Calculated properties

Formula  System  Functional  Remark  Result
Ru(0001), with a quarter layer of O in hcp hollows (2×2)  C atom (bonded to H and 2 C; one of 3 alike) of intact adsorbed MgCp2, coverage 0.99 per nm²  RPBE ΔSCF on r2SCAN+rVV10 geometries  not checked against measurements; partly dissociated, with a bond stretched by over 18%  core-level C 1s binding-energy shift (relative to C bonded to H, 2 C and Mg in gaseous MgCp2, after adding the adsorbate-free surface's work function) -1.16 eV
α-cristobalite SiO$_2$(101) surface with 4.9 single silanol groups per nm²  C atom (bonded to 3 H and Al; one of 5 alike) of intact adsorbed Al2Me6, adsorbate coverage of 0.61 per nm²  HSE06 ΔSCF on r2SCAN+rVV10 geometries  not checked against measurements; partly dissociated, with a bond stretched by over 18%  core-level C 1s binding-energy shift (relative to C bonded to 3 H and Al in gaseous Al2Me6) -0.54 eV